Simulation summary

* W8Nb (space group I4/mmm, no. 139), -3% equibiaxial strain in (001): GFN1-xTB (tight binding) V/N 16.3 Å³/atom
* Lu6UO12 (space group R-3): r2SCAN meta-GGA (remark: doubtful: it includes the strain energy of another functional's geometry) enthalpy of formation -3.84 eV per atom
* AlTlO2 (space group Ima2, no. 46), using the TlGaO2 cell parameters: HSE06 hybrid DFT computed electronic band gap 3.77 eV
* ordered Si0.375Ge0.625O2 (space group P1, no. 1): DFT (PBEsol) CBM effective mass 0.44 m₀